r²SCAN predicts that a Ga atom (bonded to 4 O; 3.22 Å from the defect) at an O vacancy holding two H (charge 0; as two H on metals; the missing O was bonded to 3 Ga; nearest metals Ga at 1.9 Å, Ga at 2.3 Å, Ga at 2.4 Å, Ga at 2.9 Å and Ga at 3.0 Å) in indium gallium oxide (amorphous, 1 In per 2 Ga) (remark: not checked against measurements; a learned potential made the glass; with the core hole its sign may differ) has a ΔE_B(Ga 1s, initial state) with respect to the pristine-film Ga average of -0.26 eV and an initial-state Ga 1s core-level shift (CLS) from the same atom's binding energy in the pristine structure of 0.09 eV.

r²SCAN predicts that a Ga atom (bonded to 4 O; 3.86 Å from the defect) at an O vacancy (charge +2; the missing O was bonded to 2 In, 1 Ga and 1 Zn; nearest metals Zn at 2.2 Å, Ga at 2.3 Å, In at 2.5 Å, In at 2.5 Å and Ga at 3.2 Å) in amorphous In-Ga-Zn-O (In:Ga:Zn = 4:1:1) (remark: not checked against measurements; a learned potential made the glass; includes a lasting rearrangement of the glass; without the cell's charged background, about 0.2 eV higher per unit of positive charge; with the core hole its sign may differ) has a ΔE_B(Ga 1s, initial state) with respect to the pristine-film Ga average of -0.04 eV and an initial-state Ga 1s core-level shift (CLS) from the same atom's binding energy in the pristine structure of 0.09 eV.

r²SCAN gives a Ga atom (bonded to 4 O; 3.75 Å from the defect) at an O vacancy holding one H (charge +1; as H on metal; the missing O was bonded to 2 In and 1 Ga; nearest metals In at 2.1 Å, In at 2.3 Å, Ga at 2.7 Å, Zn at 3.0 Å and Ga at 3.2 Å) in amorphous In-Ga-Zn-O (In:Ga:Zn = 2:1:3) (remark: not checked against measurements; a learned potential made the glass; includes a lasting rearrangement of the glass; without the cell's charged background, about 0.2 eV higher per unit of positive charge; with the core hole its sign may differ) a ΔE_B(Ga 1s, initial state) with respect to the pristine-film Ga average of -0.14 eV and an initial-state Ga 1s core-level shift (CLS) from the same atom's binding energy in the pristine structure of 0.00 eV.

r²SCAN gives a Ga atom (bonded to 4 O; 3.36 Å from the defect) at interstitial H (charge +1; as a hydroxyl; nearest metals Ga at 2.4 Å, Ga at 2.5 Å, Ga at 2.9 Å, Ga at 3.1 Å and Zn at 3.3 Å) in gallium zinc oxide (amorphous, 5 Ga per 1 Zn) (remark: not checked against measurements; a learned potential made the glass; without the cell's charged background, about 0.2 eV higher per unit of positive charge; with the core hole its sign may differ) a ΔE_B(Ga 1s, initial state) with respect to the pristine-film Ga average of 0.21 eV and an initial-state Ga 1s core-level shift (CLS) from the same atom's binding energy in the pristine structure of 0.17 eV.